{"formula": "Zr6PtSb2", "sg": "P-62m, no. 189", "xc": "DFT-PBEsol", "ξ_0 (clean limit) [nm]": 2161, "twice the first moment of the Eliashberg function α²F(ω) [meV²]": 105, "London penetration depth λ_L in the clean limit [nm]": 71, "ω_log [meV]": 14.3}
{"formula": "ThCd2", "sg": "P6/mmm, no. 191", "xc": "DFT-PBEsol", "ξ_0 (clean limit) [nm]": 422, "twice the first moment of the Eliashberg function α²F(ω) [meV²]": 49, "relative spread of the superconducting gap Δ_k across the Fermi surface [%]": 36, "London penetration depth λ_L in the clean limit [nm]": 47, "ω_log [meV]": 8.1}
{"formula": "krutaite (CuSe2)", "xc": "DFT-PBEsol", "ξ_0 (clean limit) [nm]": 104, "twice the first moment of the Eliashberg function α²F(ω) [meV²]": 148, "relative spread of the superconducting gap Δ_k across the Fermi surface [%]": 35, "London penetration depth λ_L in the clean limit [nm]": 69, "ω_log [meV]": 12.3}
{"formula": "YPt2B2C", "sg": "I4/mmm, no. 139", "xc": "DFT-PBEsol", "ξ_0 (clean limit) [nm]": 19, "twice the first moment of the Eliashberg function α²F(ω) [meV²]": 1518, "relative spread of the superconducting gap Δ_k across the Fermi surface [%]": 52, "London penetration depth λ_L in the clean limit [nm]": 56, "ω_log [meV]": 18.5}
{"formula": "Ba2Hg", "sg": "I4/mmm, no. 139", "xc": "DFT-PBEsol", "ξ_0 (clean limit) [nm]": 1568, "twice the first moment of the Eliashberg function α²F(ω) [meV²]": 22, "London penetration depth λ_L in the clean limit [nm]": 65, "ω_log [meV]": 6.1}
{"formula": "LiTi2S4", "sg": "C2/m", "xc": "DFT-PBEsol", "ξ_0 (clean limit) [nm]": 1599, "twice the first moment of the Eliashberg function α²F(ω) [meV²]": 244, "London penetration depth λ_L in the clean limit [nm]": 73, "ω_log [meV]": 20.1}
{"formula": "LaMg2Ni", "sg": "Cmcm, no. 63", "xc": "DFT-PBEsol", "ξ_0 (clean limit) [nm]": 1656, "twice the first moment of the Eliashberg function α²F(ω) [meV²]": 85, "London penetration depth λ_L in the clean limit [nm]": 73, "ω_log [meV]": 10.8}
{"formula": "CoTe2", "sg": "P-3m1, no. 164", "xc": "DFT-PBEsol", "ξ_0 (clean limit) [nm]": 874, "twice the first moment of the Eliashberg function α²F(ω) [meV²]": 122, "London penetration depth λ_L in the clean limit [nm]": 50, "ω_log [meV]": 11.7}
{"formula": "LuPdZn", "sg": "P-62m, no. 189", "xc": "DFT-PBEsol", "ξ_0 (clean limit) [nm]": 208, "twice the first moment of the Eliashberg function α²F(ω) [meV²]": 85, "relative spread of the superconducting gap Δ_k across the Fermi surface [%]": 32, "London penetration depth λ_L in the clean limit [nm]": 63, "ω_log [meV]": 9.5}
{"formula": "SrPd2P2", "sg": "I4/mmm, no. 139", "xc": "DFT-PBEsol", "ξ_0 (clean limit) [nm]": 1321, "twice the first moment of the Eliashberg function α²F(ω) [meV²]": 174, "London penetration depth λ_L in the clean limit [nm]": 48, "ω_log [meV]": 14.3}
{"formula": "LuRh3B2", "sg": "P6/mmm, no. 191", "xc": "DFT-PBEsol", "ξ_0 (clean limit) [nm]": 129, "twice the first moment of the Eliashberg function α²F(ω) [meV²]": 386, "relative spread of the superconducting gap Δ_k across the Fermi surface [%]": 108, "London penetration depth λ_L in the clean limit [nm]": 52, "ω_log [meV]": 12.2}
{"formula": "Ti3NbPb2C2", "sg": "P3m1, no. 156", "xc": "DFT-PBEsol", "ξ_0 (clean limit) [nm]": 134, "twice the first moment of the Eliashberg function α²F(ω) [meV²]": 599, "relative spread of the superconducting gap Δ_k across the Fermi surface [%]": 127, "London penetration depth λ_L in the clean limit [nm]": 58, "ω_log [meV]": 20.8}